First-principles data

RPBE on r²SCAN+rVV10 geometries run on free-standing pristine h-BN monolayer with one Bi adatom (remark: not checked against measurements; assumes that the spin changes freely) finished: barrier to cross the sheet from its landing position = 10.26 eV
r2SCAN meta-GGA run on amorphous InGaZnO4 of low density (5.24 g/cm³), O atom (bonded to 1 Ga and 2 Zn; 3.30 Å from the defect) at interstitial H (charge -1; as a hydroxyl; nearest metals Ga at 2.5 Å, In at 2.6 Å, Zn at 2.8 Å, In at 3.0 Å and In at 3.1 Å) (remark: not checked against measurements; a learned potential made the glass; metals trap two of the electrons, and in HSE06 such forms are almost never as stable as charge +1; without the cell's charged background, about 0.2 eV higher per unit of positive charge; with the core hole its sign may differ) finished: initial-state O 1s core-level binding energy shift relative to the O average in the defect-free film = -0.18 eV, O 1s binding energy shift without final-state effects, relative to the same atom in the absence of the defect = 0.22 eV
PBE0-D3(BJ)//ωB97X-D3(BJ) run on the product complex of the gas-phase silylation Ir(MeCp)(chd) + SiH4 → Ir(SiH3)(chd) + MeCpH, singlet; MeCpH: 1-methylcyclopentadiene, chd: 1,3-cyclohexadiene (remark: not checked against measurements) finished: ΔH(298 K) relative to separated reactants = -34.2 kJ/mol
r2SCAN meta-GGA run on amorphous Ga2O3, O atom (bonded to 4 Ga; 2.77 Å from the defect) at interstitial H (charge -1; as H on metal; nearest metals Ga at 1.6 Å, Ga at 2.8 Å, Ga at 2.9 Å, Ga at 3.0 Å and Ga at 3.2 Å) (remark: not checked against measurements; a learned potential made the glass; usually not the lowest form at this charge; without the cell's charged background, about 0.2 eV higher per unit of positive charge; with the core hole its sign may differ) finished: initial-state O 1s core-level binding energy shift relative to the O average in the defect-free film = 0.56 eV, O 1s binding energy shift without final-state effects, relative to the same atom in the absence of the defect = -0.05 eV
PBE0-D3(BJ)//ωB97X-D3(BJ) run on gas-phase dissociative electron attachment e⁻ + Ga(C5Me5)Me → GaMe + C5Me5⁻ (remark: not checked against measurements) finished: thermochemical onset at 0 K = -0.09 eV
r²SCAN+rVV10 run on GaN (wurtzite), Sc content 41.7% of cation sites, (0001) film at +3% biaxial strain, one quasi-random Ga28Sc20N48 cell finished: effective coordination number of Ga = 4.0, mean bond length around Ga = 1.983 Å, effective coordination number of Sc = 4.0, mean bond length around Sc = 2.107 Å, effective coordination number of N = 3.9, mean bond length around N = 2.026 Å
ωB97M-V//r²SCAN+rVV10 run on CO precursor or reactant on a dried a-SiO2 film surface with strained, exposed Si and 1.4 free OH/nm², coverage 0.69 per nm², intact (remark: the same calculation in r2SCAN+rVV10 missed its lab check; one small patch, and a learned potential made the glass; the surface is metastable, as it has a lower form; at best metastable, as a reacted form is lower in r2SCAN+rVV10) finished: adsorption energy E_ads (negative = exothermic) = -0.25 eV
LAK + Boltzmann transport with a constant mean free path run on LaPdCd (space group P-62m), r2SCAN structure (remark: the same calculation in r2SCAN missed its lab check) finished: normal Hall coefficient at 295 K (low field along a, negative for n-type conduction) = -1.01 ×10⁻¹⁰ m³/C, ordinary Hall coefficient R0 in the low-field limit (T = 295 K, H ∥ c, negative for electrons) = -2.03 ×10⁻¹⁰ m³/C, ordinary Hall effect (OHE) coefficient averaged over orientations at 295 K (weak field, negative for electrons) = -1.35 ×10⁻¹⁰ m³/C
r²SCAN+rVV10 run on perovskite BaTiO3 with 1 Hf for Ti in 8 formula units, stress-free, space group R3m, pseudocubic axes a ≤ b ≤ c (remark: not checked against measurements) finished: a-axis length = 4.028 Å, unit cell parameter b = 4.028 Å, c lattice parameter = 4.028 Å, unit-cell volume per formula unit (V/Z) = 65.35 Å^3, mean octahedron–anion–octahedron bond angle = 172.9 degrees, largest cell-angle deviation Δθ_max from 90° = 0.1 degrees
r²SCAN-D4//ωB97X-D3(BJ) run on reaction Zn(GeH3)Cl(g) + e⁻ → Zn(GeH3)⁺(g) + Cl(g) + 2e⁻ (remark: not checked against measurements) finished: thermochemical onset at 0 K = 11.57 eV
rev-vdW-DF2//r²SCAN+rVV10 run on clean Ru(0001), reaction BuNH2 → C4H10N* + H* (by N-H scission; BuNH2 = butylamine), 1.01 nm² cell (remark: not checked against measurements) finished: energy of the adsorbed products relative to the separated reactants = -1.74 eV
transition-state theory on optB88-vdW//r²SCAN+rVV10 run on amorphous TiO2 with 4.1×10¹⁴ OH/cm², reaction O-H* + Hf(MeCp)2Me2 → O-Hf(MeCp)2Me* + CH4 (Hf(MeCp)2Me2 = dimethylbis(methylcyclopentadienyl)hafnium), 1.46 nm² cell, gas at 10 Pa (remark: r2SCAN+rVV10 missed its lab check on sticking probabilities; one patch of a glass that a learned potential made) finished: Arrhenius activation energy for reaction from the adsorbed state (250 °C) = 0.23 eV, log10 of the forward rate constant from the adsorbed state (s⁻¹) at 250 °C = 9.5, log10(k_rev/s⁻¹) at 250 °C = -10.6, log10 of the reaction probability per surface collision at 250 °C = 0.0
rev-vdW-DF2//r²SCAN+rVV10 run on mono-F-terminated Si(100)-(2×1) (one F bonded to each dimer atom), etch step (*Si)2(*SiF)Si• + ClF3(g) → (*Si)2(*SiF)SiF + ClF2(g) (the dangling bond taking F from ClF3), 1.18 nm² cell (remark: not checked against measurements; its electronic state is in doubt; other bonds change too) finished: final-state energy before desorption, relative to the separated reactants = -5.43 eV
r2SCAN meta-GGA run on B at the Σ7 (321)[-111] symmetric tilt grain boundary in bcc W, interstitial, 2.66 solute atoms per nm² (remark: the solute changed the boundary's structure) finished: nearest-neighbor B-W distance (shortest) = 2.20 Å, Bader-analysis charge state of the boron solute (negative = electrons gained) = -1.09 e, normal expansion relative to the clean grain boundary = 0.11 Å
a collision-limit estimate on r²SCAN-D4//PBE0-D3(BJ) run on gas-phase reaction GaCl2Br → GaCl2 + Br (remark: not checked against measurements) finished: upper bound on log10(k∞/s⁻¹) at 200 °C = -20.9, upper bound on log10(k∞/s⁻¹) at 300 °C = -14.4, upper bound on log10(k∞/s⁻¹) at 400 °C = -9.8
r²SCAN+rVV10 run on unsupported 6-cation-layer (101) slab cleaved from ferroelectric o-HfO2 (Pca21), polar axis c, 1×2 cell, with 1 × (O²⁻ added on the positive face and O²⁻ taken off on the negative face) per 73 Å² cell (remark: not checked against measurements) finished: d_1,2 (cation layers numbered from the P+ surface) = 1.593 Å, d_2,3 (cation layers numbered from the P+ surface) = 1.900 Å, d_3,4 (cation layers numbered from the P+ surface) = 1.769 Å, d_4,5 (cation layers numbered from the P+ surface) = 1.844 Å, d_5,6 (cation layers numbered from the P+ surface) = 1.686 Å
B2GP-PLYP-D3(BJ)//ωB97X-D3(BJ) run on gaseous MoSCl2, name: dichlorosulfidomolybdenum (remark: the singlet is spin-contaminated, so the true gap is probably about twice this; spin-contaminated) finished: singlet–triplet electronic energy gap (ES − ET) = 0.12 eV
optB88-vdW//rev-vdW-DF2 run on conversion of adsorbed Hf(NH2)I to adsorbed Hf(HI)(NH) on the Hf/N-terminated HfN(100) surface (remark: this method puts whole depositions too far uphill; the program warned about an electronic state) finished: reaction energy E_rxn, non-interacting separate adsorbates = 2.35 eV
r2SCAN meta-GGA run on amorphous multicomponent oxide with In, Ga and Zn cations in a mole ratio of 10:1:1, H atom (neighbours In at 1.89 Å (which has 4 O), In at 1.93 Å (5 O); nearest O at 2.55 and 2.57 Å; H at 2.07 Å) at an O vacancy holding two H (charge 0; as two H on metals; the missing O was bonded to 2 In, 1 Ga and 1 Zn; nearest metals Ga at 2.2 Å, Zn at 2.2 Å, In at 2.2 Å, In at 2.3 Å and In at 3.6 Å) (remark: such values missed their lab check, which had only other elements; a learned potential made the glass) finished: nuclear quadrupole coupling constant C_Q of ²H = 0.041 MHz, quadrupolar asymmetry parameter ηQ = 0.64
r2SCAN meta-GGA run on amorphous multicomponent oxide with In, Ga and Zn cations in a mole ratio of 2:1:3, O atom (bonded to 2 In and 1 Zn; 3.79 Å from the defect) at an O vacancy holding one H (charge +1; as H on metal; the missing O was bonded to 1 In, 2 Ga and 1 Zn; nearest metals Ga at 1.8 Å, Zn at 2.0 Å, Ga at 2.3 Å, In at 2.6 Å and In at 3.3 Å) (remark: such values missed their lab check; a learned potential made the glass) finished: ¹⁷O C_Q = -4.47 MHz, quadrupolar asymmetry parameter ηQ = 0.42
B3LYP-D4/C-PCM run on aqueous Si(CH2SiH3)2(OH)-CH2SiH3 + H2O reaction (Si–C cleavage, cluster model of SiC or SiCO), 3 further explicit waters, in pure water, direct path with no adduct (remark: this method missed its lab check) finished: ΔG at 25 °C from the lower to the upper of the two points defining the ωB97M-V barrier = 194.1 kJ/mol
PBEsol + Landauer transport run on phosphorus at a Σ5 coincidence-site-lattice symmetric tilt boundary in fcc Rh, (210) plane and [001] tilt axis, interstitial, 6.19 solute atoms per nm² (remark: the same calculation in r2SCAN missed its lab check on pure metals' clean boundaries; may not be converged) finished: increase in resistance-area product over the clean boundary = 0.201 fΩ m², specific resistance = 0.518 fΩ m², mean electron reflection probability = 54.8 %, Landauer–Büttiker conductance per unit area = 1.058 ×10¹⁵ S/m²
CCSD(T)//ωB97X-D3(BJ) run on gas-phase dissociation ZrMeF → ZrF + CH3 (remark: not checked against measurements; a ground state's spin is unsure) finished: BDE at 0 K = 2.75 eV
PBEsol ΔSCF on r²SCAN+rVV10 geometries run on clean RuAl(110), C atom (bonded to 3 H and N; one of 2 alike) of intact adsorbed HNMe2, coverage 1.00 per nm² (remark: its lab check passed, but had no case like this) finished: C 1s XPS peak position on a Fermi-referenced binding-energy scale calibrated with one measured line = 285.74 eV
r²SCAN-D4//ωB97X-D3(BJ) run on the gas-phase ion-pair formation e⁻ + TaCl3(OiPr) → TaCl2(OiPr)⁺ + Cl⁻ + e⁻ (remark: not checked against measurements) finished: thermochemical onset at 0 K = 7.44 eV
r²SCAN with HSE06 band edges run on InN (indium(III) nitride), Ti-for-In substitution (Ti_In), with the pure elements as reservoirs (remark: an unsure finite-size correction; not checked against measurements) finished: defect formation enthalpy with the Fermi energy at midgap = -4.60 eV, defect charge state q (EF at midgap) = 1 e
scalar-relativistic ωB97M-V run on free pair of neutral boron and rhodium atoms, lowest electronic state found, head-on collision, by centre-of-mass energy (remark: not checked against measurements) finished: apsis of the collision at 1000 eV = 0.3824 Å, apsis of the collision at 3000 eV = 0.2428 Å
harmonic transition-state theory on RPBE//rev-vdW-DF2 run on reaction Mo(N(CH3)2)4* → Mo(N(CH3)2)3* + N(CH3)2* on Mo(110) precovered with 3.4 C2H5 per nm², 1.75 nm² cell (remark: may be too fast, as any rise to the separated fragments isn't counted; the reactant is unbound in this method, so this means little) finished: lg(k_fwd/s⁻¹) at 200 °C = 8.0, lg(k_fwd/s⁻¹) at 300 °C = 8.9, lg(k_fwd/s⁻¹) at 400 °C = 9.5
r²SCAN+rVV10 run on amorphous Al2O3 with 7.2×10¹⁴ OH/cm², reaction O-H* + MoCl5 → O-MoCl4* + HCl at a full inhibitor layer of HCOOH (bound by HCOOH + OH* → CHO2* + H2O; 4.5 per nm²), less one molecule per cell,, 1.11 nm² cell (remark: one patch of a glass that a learned potential made; the slab has a lower form) finished: net Bader charge of the reacting O atom at the TS = -1.27 e, net Bader charge of the reacting H atom at the TS = 0.51 e, net Bader charge of the reacting Mo atom at the TS = 2.19 e, net Bader charge of the reacting Cl atom at the TS = -0.48 e
r²SCAN on r²SCAN+rVV10 geometries run on clean Ir(111), surface Ir atom (bonded to 9 Ir, and to Cl and W of the adsorbate; 0.1 Å above the adsorbate-free surface's top heavy atom) beside reacted WOCl4 (split into Cl3OW (on Ir) and Cl (on Ir)), coverage 0.98 per nm² (remark: other products may be lower) finished: Bader charge on Ir in the ground state = 0.02 e, Bader charge of Ir with the core hole (hole charge included) = -0.13 e
ωB97X-D3(BJ) run on gaseous Ge(OEt)4⁺, doublet, cation of: tetraethoxygermane finished: E_ZPE = 7.650 eV
r2SCAN meta-GGA run on F at an interstitial site in amorphous In-Ga oxide (In:Ga = 1:2 at. ratio), charge -1, as a fluoride ion, with F bonded to Ga at 2.01 Å, In at 2.21 Å, In at 2.30 Å (remark: a learned potential made the glass) finished: ω_max of the defect (harmonic, host fixed) = 396 cm^-1, Bader partial charge on that fluorine = -0.79 e